Simulation summary

| Formula | Case | Method | Remark | Result |
|---|---|---|---|---|
| Al(iPr-amd)(C₂H₅)₂* → Al(C₂H₅)₂* + iPr-amd* on Al/Ni-terminated NiAl(110) | iPr-amd: N,N'-diisopropylacetamidinate | optB88-vdW//rev-vdW-DF2 | this method puts whole depositions too far uphill | reaction energy relative to isolated adsorbed species, without coadsorbate interactions -0.13 eV |
| bare TiN(100) | reaction Mo(cht)(CO)3 → Mo(cht)(CO)2* + CO* (Mo(cht)(CO)3 = tricarbonyl(cycloheptatriene)molybdenum) at a full inhibitor layer of butylphosphonic acid (bound by BuPO3H2 → PC4H10O3* + ½ H2; 5.6 per nm²), less one molecule per cell,, 1.78 nm² cell | rev-vdW-DF2//r2SCAN+rVV10 | not checked against measurements; a surface atom is drawn up, over an unknown barrier; from a constrained structure, not a true saddle | ΔETS (vs. separated reactants) 8.37 eV; shift of the transition-state energy by the inhibitor, inhibited less uninhibited surface, each at its best site 8.96 eV |
| 180° ferroelectric domain wall lying in the (314̄0) plane of wurtzite CdSe | IDB*-type boundary kinked every 3½ cells, advancing by displacement of its kinks | r2SCAN meta-GGA | not checked against measurements | EDW 104.4 mJ/m²; DW migration barrier (whole wall, one step) 43.8 mJ/m²; ΔP (across the wall) 96.8 μC/cm² |
| gas-phase dissociative ionization e⁻ + SnMeI3 → SnMeI2 + I⁺ + 2 e⁻ | - | ωB97M-V//ωB97X-D3(BJ) | not checked against measurements | 0 K thermochemical threshold energy 12.79 eV |
| Si₃N₄ | N knock-on, beta-Si₃N₄, struck atom on a threefold rotation axis, 3 bonds to Si, simulation box of 182 atoms at 0 K, pushed away from one bonding partner at approx. 3° to the bond line, 58° from the vector to a bonded atom, polar angle 92° from c, N atom 2.5 Å ahead and 1.2 Å off the recoil line | r2SCAN molecular dynamics | not checked against measurements | stored energy of the relaxed damage for a recoil energy of 17.2 eV 8.47 eV |
| free pair of neutral hydrogen and carbon atoms | state: lowest found, energy reference: free atoms | scalar-relativistic PBE0 | not checked against measurements | interaction energy at a separation of 0.6 Å 9.491 eV; interaction energy at a separation of 0.7 Å 2.889 eV; interaction energy at a separation of 0.8 Å -0.659 eV; interaction energy at a separation of 0.9 Å -2.484 eV |
| H-transfer step from adsorbed CH₃C(CH₃)O to the Mo(110) surface, CH₃C(CH₃)O* → CH₃C(CH₂)O* + H* | - | rev-vdW-DF2 | this method missed its lab check | transition-state energy relative to the adsorbed reactant 0.42 eV; transition-state energy referenced to the vapor-phase reactant -1.49 eV |
| reduced-density amorphous InGaZnO₄ (ρ = 5.24 g cm⁻³) | O atom (bonded to 1 In, 1 Ga and 1 Zn; 3.58 Å from the defect) at interstitial H (charge -1; as a hydroxyl; nearest metals Ga at 2.4 Å, Zn at 2.8 Å, In at 2.9 Å, Ga at 3.0 Å and Ga at 3.2 Å) | r2SCAN meta-GGA | not checked against measurements; a learned potential made the glass; it may ionize in a larger cell; metals trap two of the electrons, and in HSE06 such forms are almost never as stable as charge +1; includes a lasting rearrangement of the glass; without the cell's charged background, about 0.2 eV higher per unit of positive charge; with the core hole its sign may differ | initial-state O 1s core-level shift (CLS) from the mean O binding energy in the defect-free film -0.23 eV; initial-state O 1s core-level binding energy shift relative to the same atom in the defect-free structure -0.06 eV |
| gas-phase reaction VCl3(NCO) → VCl3 + NCO | - | r2SCAN-D4//PBE0-D3(BJ) | not checked against measurements | bond dissociation enthalpy at 298 K 341.1 kJ mol⁻¹ |
| amorphous HfO₂ surface bearing 6.7 OH groups per nm² | reaction O-H* + Hf(OtBu)4 → O-Hf(OtBu)3* + tBuOH (Hf(OtBu)4 = tetrakis(tert-butoxo)hafnium) at a full inhibitor layer of butanethiol (bound by BuSH + OH* → C4H9S* + H2O; 3.3 per nm²), supercell area 1.19 nm², p_gas = 10 Pa | transition-state theory on rev-vdW-DF2//r2SCAN+rVV10 | not checked against measurements; a surface atom is drawn up, over an unknown barrier; an unconfirmed saddle; crowded by its periodic images; one patch of a glass that a learned potential made; with estimated vibrations | Arrhenius activation energy Ea with the adsorbed state as initial state, T = 250 °C 1.71 eV; log10 of the rate constant from the adsorbed state in s⁻¹ at 250 °C -6.8 |
| electron-induced loss of a singly charged oxygen cation from gas-phase MoO₂(NH₂)₂ leaving neutral MoO(NH₂)₂ and 2 free electrons | - | r2SCAN-D4//ωB97X-D3(BJ) | not checked against measurements; a ground state's spin is unsure | 0 K thermochemical threshold energy 20.81 eV |
| anatase TiO₂:In (2 In replacing Ti, 1 O vacancy, 24-formula-unit cell) | lowest arrangement found, stress-free, space group Pmm2, the ideal anatase cell's axes a ≤ b, single domain at 0 K and fixed strain | DFT-LDA | the same calculation in r2SCAN+rVV10 missed its lab check | εr along a between E = −1 and +1 MV/cm 54.8; induced polarization along the a axis at E = 1 MV/cm 4.76 μC/cm²; energy storage density at 1 MV/cm along the a axis 2.32 J/cm³ |